First-principles data

cubic silver monoiodide (AgI) in Fm3̄m by r2SCAN+rVV10 → static dielectric constant 15 [experiment: AgI (sphalerite, F-43m): static permittivity = 10]
rhombohedral NiHfS₂Br₂ in R3̄m by r2SCAN+rVV10 → electron density-of-states effective mass 2.50 m0, minimum directional electron effective mass 0.47 m0, electron effective mass in the heaviest direction 21.01 m0, interband spacing to the next-higher band at the electron band edge 0.67 eV, hole density-of-states effective mass 1.97 m0, smallest principal effective mass of holes 1.15 m0
orthorhombic NaGaSnO₄ in Pmmn, temperature: 300, mass of: Na, mass: 39.1 by Boltzmann equation in PET-MAD, on a structure that the potential relaxed and DFT didn't, with Na's mass set to 39.1 → coherence fraction κ_C/κ_L at 300 K (MLIP, BTE, one element's mass changed) 11 %, proportion of heat-carrying phonon scattering due to 4-phonon interactions at 300 K (Peierls-Boltzmann equation, machine-learning force field, one element assigned a different mass) 5 %, phonon MFP at 50% κ_L accumulation at 300 K from the MLIP-based BTE with the atomic mass of one element modified 12.3 nm
hexagonal La₂PdPtP₂ in P6̄m2 by DFT (r2SCAN) → magnetic moment per atom 0.0 μ_B/atom